Simulation summary

At the BEEF-vdW level, YLuCo2C2 (space group Fmmm) shows a formation energy of -0.34 eV per atom.

According to PET-OMat-S (machine-learned potential), NaHgI<sub>3</sub> (space group C2/m) has a formation energy of -0.80 eV per atom.

At the PBEsol+D3 level, CsRbKP (space group F-43m) shows a formation energy of -0.24 eV per atom.

According to DFT-PBEsol, TaZrMn<sub>4</sub> (space group F-43m) has a formation energy of -0.22 eV per atom.

At the PET-OMAD-S (machine-learned potential) level, Sn2GeSi2 (space group R-3m) shows a formation energy of 0.13 eV per atom.

According to DFT-PBEsol, KSrCO<sub>3</sub>F (space group P-6m2) has a formation energy of -2.49 eV per atom.

At the SG4 level, Cd<sub>4</sub>PbS<sub>4</sub>Se (space group R3m) shows a formation energy of -0.47 eV per atom.

At the PBEsol+D3(BJ) level, AsSBr (space group P6<sub>3</sub>mc) shows a formation energy of -0.47 eV per atom.

At the DFT-HSE06 level, Ag<sub>2</sub>ZnGa<sub>2</sub> (space group P-3m1) shows a formation energy of 0.02 eV per atom.

At the DFT-HSE06 level, HfZrMo2N4 (space group P2/m) (remark: doubtful: it includes the strain energy of another functional's geometry) shows a formation energy of -0.91 eV per atom.

At the SevenNet-0 (machine-learned potential) level, Os<sub>3</sub>As<sub>2</sub> (space group P-3m1) shows a formation energy of 0.33 eV per atom.

According to r2SCAN-L, Y<sub>4</sub>MgAg (space group P4/mmm) (remark: doubtful: it includes the strain energy of another functional's geometry) has a formation energy of -0.10 eV per atom.

According to MACE-MPA-0 (machine-learned potential), RhCu<sub>2</sub>Mg<sub>3</sub> (space group P4/mmm) has a formation energy of -0.25 eV per atom.

According to DFT-r2SCAN, TaVW4Mo2 (space group P-4m2) has a formation energy of -0.10 eV per atom.

According to PET-OMAD-S (machine-learned potential), TaNb2AlB8 (space group P6/mmm) has a formation energy of -0.59 eV per atom.

According to DFT-r2SCAN, W<sub>3</sub>VSe<sub>4</sub>Te<sub>4</sub> (space group Pmm2) (remark: doubtful: it includes the strain energy of another functional's geometry) has a formation energy of -0.38 eV per atom.

According to MACE-MPA-0 (machine-learned potential), La<sub>3</sub>P<sub>2</sub>O (space group Immm) has a formation energy of -2.01 eV per atom.

At the DFT-r2SCAN level, HfTi<sub>2</sub>Pt<sub>4</sub>Bi<sub>4</sub> (space group I-42m) shows a formation energy of -0.63 eV per atom.

At the SCAN level, NaBaAgSnTe3S (space group P1) (remark: doubtful: it includes the strain energy of another functional's geometry) shows a formation energy of -0.87 eV per atom.

According to DFT (LDA), ZrC<sub>2</sub> (space group P6/mmm) has a formation energy of 0.67 eV per atom.

At the r2SCAN+rVV10 level, IrCu<sub>2</sub>Al (space group I4/mmm) shows a formation energy of -0.25 eV per atom.

At the WC level, Ca2LaNbO6 (space group I4/m) (remark: doubtful: it includes the strain energy of another functional's geometry) shows a formation energy of -2.98 eV per atom.

According to mBEEF, HfRhCuZn (space group I-4m2) has a formation energy of -0.49 eV per atom.

At the OFR2 level, VMn<sub>3</sub>Ga<sub>2</sub>C<sub>2</sub> (space group P3m1) (remark: doubtful: it includes the strain energy of another functional's geometry) shows a formation energy of -0.31 eV per atom.

At the PET-MAD-S 1.6 (machine-learned potential) level, RhAuCu<sub>4</sub> (space group F-43m) shows a formation energy of 0.05 eV per atom.

At the OFR2 level, Ti3TaAl2C2 (space group P3m1) shows a formation energy of -0.77 eV per atom.

According to DFT (LDA), CaCrF<sub>6</sub> (space group R-3m) (remark: doubtful: it includes the strain energy of another functional's geometry) has a formation energy of -3.17 eV per atom.

At the RPA@PBEsol level, Rh<sub>2</sub>IrSb (space group I4/mmm) (remark: doubtful: it includes the strain energy of another functional's geometry) shows a formation energy of -0.08 eV per atom.

At the DFT-HSE06 level, NbTiSi<sub>2</sub> (space group Pmn2<sub>1</sub>) (remark: doubtful: it includes the strain energy of another functional's geometry) shows a formation energy of -0.75 eV per atom.

At the DFT-HSE06 level, In<sub>3</sub>Ga<sub>2</sub>AsSb<sub>4</sub> (space group R3m) shows a formation energy of -0.24 eV per atom.

At the DFT-PBEsol level, LiHg2TlSeS3 (space group Cm) shows a formation energy of -0.42 eV per atom.

At the DFT (LDA) level, CoCuSn8 (space group C222) shows a formation energy of -0.08 eV per atom.